Calculated properties

crystal; space group; method; remark; formation energy [eV/atom]
Co4Pt2Ni2AlSi3; Fmm2; GGA-PBEsol; -; -0.35
CuRu; I41/amd, No. 141; HSE; doubtful: it includes the strain energy of another functional's geometry; 0.33
AlBa2Si3; Imm2, No. 44; BEEF-vdW; -; -0.30
InAgSiTe4; I-4, No. 82; GGA-PBEsol; -; -0.15
PbGe5; Imm2; SevenNet-0 (machine-learned potential); -; 0.10
Ag2LuYSr2Se6; Cm, No. 8; SevenNet-l3i5 (machine-learned potential); -; -1.49
diphosphorus triselenide (P2Se3); P21/m, No. 11; PET-OMAD-S (machine-learned potential); -; -0.03
ZnHg3SSeTe2; Cm; AM05; -; -0.25